Simulation summary

* KNa₂TlBr₂Cl₂ (space group P2/m, #10): PET-OMat-S+D3(BJ) (machine-learned potential) bulk modulus 21 GPa
* GeSb₂Se₄ (space group R3̄m, #166), at 1 GPa: DFT-LDA volume 23.8 Å³/atom
* K₂Ca₂I₅Br (space group P1, #1): RS-DDH+SOC calculated band gap 6.04 eV
* Ag2HOCl (space group P4mm): rVV10 lowest optical phonon at the zone centre (negative if imaginary) 26.66 cm⁻¹
* Ga₃AlPN₃ (space group Pm, #6): r²SCAN density 4.919 g/cm³, mean distance to the nearest neighbour 1.985 Å, lattice constant a 4.649 Å, lattice constant b 3.325 Å, lattice constant c 6.751 Å, β of the conventional cell 90.52 °
* Nb₃ZrS₅Te₃ (space group P3m1, #156): r²SCAN+D3(BJ) volume 22.7 Å³/atom
* Zr₃MnO (space group Pm3̄m, #221): r²SCAN lattice constant a 4.449 Å, density 6.500 g/cm³, mean distance to the nearest neighbour 2.409 Å
* Ti3NbCN3 (space group Pmm2): TM density of states within about 0.2 eV of the Fermi level 0.390 states/eV per atom
* dilithium oxide (Li₂O) (space group Fm3̄m, #225), uniaxial [110] strain of +0.8%: rigid-ion Morse (force field) energy relative to the unstrained cell 0.245 meV/atom, uniaxial stress, positive in tension 1.188 GPa
* ScZrRu₂ (space group P4/mmm, #123): r²SCAN+rVV10 density of states within about 0.2 eV of the Fermi level 0.358 states/eV per atom, mean Fermi velocity 7.286 10⁵ m/s
* indium(II) selenide (InSe) (space group C2/m, #12): r²SCAN+D3(BJ) volume 29.7 Å³/atom
* Al₂SSe₂ (space group C2/m, #12): rev-vdW-DF2 (remark: doubtful: two programs disagree under rev-vdW-DF2) mean electron effective mass 0.49 m_e
* W₃Te₅S (space group Cm, #8): optB88-vdW formation energy -0.19 eV/atom
* HfZr₂SiC₄ (space group P3m1, #156), ε_biax = +1.5% in the (112̄0) plane: r²SCAN lowest optical phonon at the zone centre (negative if imaginary) 49.69 cm⁻¹
* HfMoSn₂S₈ (space group C2/m, #12), ε_biax = -0.75% in the (010) plane: GGA-PBEsol (remark: without LO-TO splitting) highest zone-center phonon frequency 338 cm-1
* ZrTaRu2 (space group P4/mmm): r²SCAN volume 16.5 Å³/atom
* HfTi₂Fe₂OsAl₆ (space group Cm, #8): MACE-MPA-0 (machine-learned potential) shear modulus (Hill average) 43.56 GPa, Young's modulus (Hill average) 120.1 GPa, highest zone-centre vibration of the computed cell 405.4 cm⁻¹, energy of mixing from HfTi2Os3Al6 and HfTi2Fe3Al6 in the Imm2 structure -13.09 meV/atom, Poisson's ratio (Hill average) 0.378, longitudinal speed of sound in a polycrystal 5.628 km/s
* CdInAlO4 (space group Imma), on the lattice of MgInAlO4: r²SCAN mean distance to the nearest neighbour 1.951 Å, mean distance from the Cd site to its 4 nearest neighbours 2.102 Å
* Ca₂In₂S₅ (space group P3̄m1, #164): r²SCAN+D3(BJ)-ATM lowest optical phonon at the zone centre (negative if imaginary) 30.12 cm⁻¹
* LaCuTe (space group P4/nmm, #129): HSE volume 28.2 Å³/atom
* BaMgAg₂V₂O₈ (space group P3̄, #147): HSE lowest optical phonon at the zone centre (negative if imaginary) 41.61 cm⁻¹
* Cs₂CoCl₆ (space group Fm3̄m, #225): GGA-PBEsol elastic Debye temperature 139.1 K
* Lu2Se3 (space group C2/c): r²SCAN lowest optical phonon at the zone centre (negative if imaginary) 61.44 cm⁻¹, mean electronic relative permittivity 6.797, long-wavelength refractive index (mean over directions) 2.607
* La2CoCuC (space group P4/mmm): HISS density of states within about 0.2 eV of the Fermi level 0.364 states/eV per atom
* Sc₂NiP (space group Amm2, #38): HSE density of states within about 0.2 eV of the Fermi level 0.390 states/eV per atom, mean Fermi velocity 3.846 10⁵ m/s, shear modulus (Hill average) 74.52 GPa, Young's modulus (Hill average) 184.7 GPa, Poisson's ratio (Hill average) 0.239, longitudinal speed of sound in a polycrystal 6.978 km/s
* Zr₅Co (space group P4/mmm, #123): rMS-RPBEl calculated band gap 0.00 eV
* ScIrCoO6 (space group P312), on the lattice of LaIrCoO6: DFT-LDA net magnetic moment 0.21 μB/atom
* Cu₃TaSeS₂Te (space group Cm, #8): r²SCAN static dielectric constant 7.0
* CsRbBr₂ (space group P4/mmm, #123): GGA-PBEsol (remark: without LO-TO splitting) highest zone-center phonon frequency 94 cm-1
* Cs2ScAlTe4 (space group C2), +3% biaxial strain in the (001) plane, other dimensions held: r²SCAN (remark: without LO-TO splitting) highest zone-center phonon frequency 336 cm-1
* Hg₃ZnSTe₃ (space group R3m, #160): r²SCAN calculated band gap 0.00 eV
* BaCaAs₁₂ (space group Pm, #6): r²SCAN density of states within about 0.4 eV of the Fermi level 0.292 states/eV per atom